DFT results

| Compound | Space group | System | Method | Remark | Result |
|---|---|---|---|---|---|
| 1L-Bi2Te3 in contact with AuIn2(111) | - | - | r2SCAN+rVV10 with HSE06 band edges | this method failed a lab check: a barrier's change between two contacts, against spectra | Schottky barrier height for electrons -0.865 eV; Schottky barrier height for holes 1.303 eV |
| NiAs-type VP | P63/mmc | - | r2SCAN | - | slowest magnon speed 56 km s⁻¹ |
| Li7NbO6 | R3 | titanium incorporated on the niobium sublattice (Ti_Nb), under the most favorable growth conditions for the defect | r2SCAN with HSE06 band edges | The perfect crystal gains by a distortion that a defect or a carrier set off in another calculation, so it is probably unstable at 0 K, and these numbers are for the undistorted form | formation energy (EF = Eg/2) 0.03 eV |
| Tl2PbNp3O12 | R-3m | - | HSE06 | - | size of the largest magnetic moment inside any neptunium atomic sphere 0.94 μB |
| Fe2ZnAl | Cmmm | - | r2SCAN + SOC | - | μ_orb of Fe (spins ∥ a) 0.063 μB; μ_orb of Zn (spins ∥ a) -0.003 μB; Fe orbital moment for magnetization along the b axis 0.060 μB; Zn orbital moment for magnetization along the b axis -0.003 μB |
| KSbB2O6 | Cc | T = 300 K | r2SCAN | - | κL 2.9 W/m·K; isotopically pure κph 2.9 W/m·K; κL at 100 nm grain size 2.3 W/m·K; phonon thermal diffusivity 1.3 mm²/s; heat-capacity-weighted anharmonic phonon linewidth as a percentage of frequency 2.2 |
| MgRh2IrO6 | R3 | Mössbauer signal from 193Ir nuclei | r2SCAN | - | ΔEQ(Ir) 4.89 mm/s; Vzz(Ir) 31.7 ×10²¹ V/m²; Ir quadrupolar asymmetry parameter ηQ 0.00 |
| RbCr(SO4)2 | P-3 | T = 600 K | r2SCAN+U | - | a-axis phonon thermal conductivity κph 1.9 W/m·K; κL along b 1.9 W/m·K |
| ordered Ba1.5Sr0.5MgSi2O7 | Cm | p-type conduction | r2SCAN + SOC | The holes are so heavy that they may hop rather than move in bands, which the calculation assumes | largest ratio of power factor to scattering time at 900 K 12 ×10¹⁰ W/(m K² s) |
| B-Ta2O5 | - | carbon incorporated on the tantalum sublattice (C_Ta), under the most favorable growth conditions for the defect | r2SCAN with HSE06 band edges | - | charge-state +3 formation energy (EF at the VB maximum) -0.84 eV; charge-state +2 formation energy (EF at the VB maximum) 0.29 eV |
| YScIr | C2/m | Mössbauer signal from 193Ir nuclei | r2SCAN | - | ΔEQ(Ir) 1.54 mm/s; Vzz(Ir) 9.52 ×10²¹ V/m²; Ir quadrupolar asymmetry parameter ηQ 0.56 |
| Ca2CrTiO6 | P21/c | - | r2SCAN + SOC | - | magnetocrystalline anisotropy constant 0.13 MJ/m³; MCA energy 0.087 meV per magnetic atom; magnetocrystalline anisotropy field μ₀H_A 1.5 T; magnetic hardness parameter 1.87; upper bound on (BH)_max 9 kJ/m³ |
| ScRh2IrB | P4/mmm | - | r2SCAN | - | modulus of the boron nuclear quadrupole coupling e²Qq/h 0.296 MHz; highest B NQR frequency 0.148 MHz |
| CsAuS2 | P4/mbm | - | r2SCAN+rVV10 | - | modulus of the gold nuclear quadrupole coupling e²Qq/h 284 MHz; highest Au NQR frequency 150 MHz |
| Zn4MnTe5 | I-4 | - | r2SCAN+rVV10 | - | single-axis rms displacement u_rms (Zn, 0 K) 0.050 Å; single-axis rms displacement u_rms (Mn, 0 K) 0.051 Å; single-axis rms displacement u_rms (Te, 0 K) 0.040 Å |
| La2RuSi2 | C2/m | - | r2SCAN | - | ΔHf -0.8 eV atom⁻¹ |